Calculations on the gas-phase dissociative ionization e⁻ + SiMe2Cl → SiMeCl + CH3⁺ + 2 e⁻ with r2SCAN-D4//ωB97X-D3(BJ) (remark: not checked against measurements) yield a 0 K thermochemical limit for the reaction of 12.66 eV.

With r2SCAN-D4//ωB97X-D3(BJ), we obtain for the gas-phase dissociative electron attachment e⁻ + SeHEt → SeH⁻ + C2H5 (remark: not checked against measurements) a 0 K thermochemical limit for the reaction of 0.31 eV.

Calculations on dissociative electron attachment to gas-phase Si(SiH₃)Cl producing SiCl⁻ and SiH₃ with r2SCAN-D4//ωB97X-D3(BJ) (remark: not checked against measurements) yield a 0 K thermochemical limit for the reaction of 0.88 eV.

With ωB97M-V//ωB97X-D3(BJ), we obtain for the gas-phase ion-pair formation e⁻ + Al(vinyl)Cl → Al(vinyl)⁺ + Cl⁻ + e⁻ (remark: not checked against measurements) a 0 K thermochemical limit for the reaction of 7.68 eV.

With r2SCAN-D4//ωB97X-D3(BJ), we obtain for the gas-phase dissociative electron attachment e⁻ + Ge(OH)(Me-amd) → Ge(OH) + Me-amd⁻ (Me-amd: N,N'-dimethylacetamidinato) (remark: not checked against measurements) a 0 K thermochemical limit for the reaction of 1.96 eV.

With B2GP-PLYP-D3(BJ)//ωB97X-D3(BJ), we obtain for the gas-phase dissociative electron attachment e⁻ + ZnEt(NiPr2) → ZnEt⁻ + NiPr2 (remark: not checked against measurements) a 0 K thermochemical limit for the reaction of 2.37 eV.

Calculations on the gas-phase reaction e + WCl₄Br → WCl₃Br + Cl⁺ + 2e with ωB97M-V//ωB97X-D3(BJ) (remark: not checked against measurements) yield a 0 K thermochemical limit for the reaction of 15.61 eV.

Calculations on the gas-phase dissociative electron attachment e⁻ + W(O)Me2 → W(O)Me + CH3⁻ with r2SCAN-D4//ωB97X-D3(BJ) (remark: not checked against measurements; a ground state's spin is unsure) yield a 0 K thermochemical limit for the reaction of 3.28 eV.

With r2SCAN-D4//ωB97X-D3(BJ), we obtain for the gas-phase dissociative ionization e⁻ + n-C3F7OCF=CF2 → n-C3F7⁺ + CF2CFO + 2 e⁻ (parent molecule: perfluoro(propyl vinyl ether)) a 0 K thermochemical limit for the reaction of 10.93 eV.

Calculations on the process e⁻ + CuCl(OH) → CuCl + OH⁻ (dissociative attachment, gas phase) with B2GP-PLYP-D3(BJ)//ωB97X-D3(BJ) (remark: not checked against measurements; the double hybrid and the other functionals disagree) yield a 0 K thermochemical limit for the reaction of 0.08 eV.

Calculations on the gas-phase dissociative electron attachment e⁻ + Mg(EtCp) → Mg + EtCp⁻ with CCSD(T)//ωB97X-D3(BJ) (remark: not checked against measurements) yield a 0 K thermochemical limit for the reaction of 0.18 eV.

With PBE0-D3(BJ)//ωB97X-D3(BJ), we obtain for the gas-phase dissociative ionization e⁻ + AsH2I → AsH2 + I⁺ + 2 e⁻ (remark: not checked against measurements) a 0 K thermochemical limit for the reaction of 12.47 eV.